HSE06 run on Sc3Rh4Zn [R-3m], Lu substituting for Sc (14-fold site), 1 in 12 finished: energy of substitution = 0.40 eV
HISS run on LaS2 (lanthanum disulphide) [Pnma, No. 62], (100) face, 4.0 Å thick (remark: doubtful: the cells may differ in a second way, such as a distortion that only some of them made, so their differences needn't come from the stated change) finished: calculated band gap Eg = 4.35 eV
HSE06 run on Mg2Zn3Ga4(110) surface [Fmmm, No. 69], 4.4 Å thick finished: calculated band gap Eg = 0.00 eV
HSE06 run on YAgS2, (001) film, about 12 Å thick (on the ordered crystal's own axes), with Se for the outermost S finished: calculated band gap Eg = 2.74 eV
r2SCAN+SOC run on Ti5Ru2C3 [R-3m], neutral C vacancy (site 1 of 2), 40-atom cell, from the pure elements (remark: doubtful: it includes the strain energy of another functional's geometry) finished: defect formation energy = 1.87 eV
MS0 run on Ti2MoCo [Fm-3m], Hf substituting for Ti, 1 in 16 finished: electronic DOS in a window of about ±0.4 eV centered on the Fermi energy = 0.727 states/eV per atom
PET-OMat-S (machine-learned potential) run on Nb5Cr4Fe [P4/mmm], (110) surface, 6.5 Å film finished: surface energy γ = 2.40 J/m²
PBEsol run on Cr3Si-type V3Pt, point defect Ta_{V}, 1 of 24 replaced finished: electronic DOS in a window of about ±0.4 eV centered on the Fermi energy = 1.221 states/eV per atom
HSE06 run on Ba2MgAu [R3m, No. 160], point defect Pb_{Mg}, 1 of 7 replaced finished: electronic DOS in a window of about ±0.4 eV centered on the Fermi energy = 0.775 states/eV per atom
r2SCAN+rVV10 run on Ca2MgAg3 [P-3m1, No. 164] finished: electronic DOS in a window of about ±0.4 eV centered on the Fermi energy = 0.481 states/eV per atom
vdW-DF2 run on CaCu8As4 [I4/m, No. 87], neutral point defect As_{Cu} (9-fold site), periodic cell with 26 atoms finished: electronic DOS in a window of about ±0.4 eV centered on the Fermi energy = 0.276 states/eV per atom
HSE06 run on KGeTe3(001) surface [P-1, No. 2], 19.6 Å thick finished: calculated direct gap Eg,dir = 0.414 eV
r2SCAN-L run on ZrTi2PtSi4 [Pm, No. 6] finished: electronic DOS in a window of about ±0.4 eV centered on the Fermi energy = 0.572 states/eV per atom
HSE06 run on RbK2I3 [Immm, No. 71], point defect Cs_{K}, 1 of 10 replaced finished: calculated largest eigenvalue gap in the neighborhood of the Fermi level = 4.832 eV, calculated occupied-unoccupied gap = 4.832 eV
HSE06 run on Sc4Ag2ZnGa(11-20) surface [R-3m, No. 166], 7.1 Å thick (remark: doubtful: it includes the strain energy of another functional's geometry) finished: surface energy γ = 1.33 J/m²
r2SCAN run on Ag2GaAl4 [R-3m], (11-20) surface, 7.5 Å film finished: average nearest-neighbour interatomic distance = 2.685 Å, film thickness (nucleus to nucleus) = 5.830 Å, shortest interatomic contact = 2.647 Å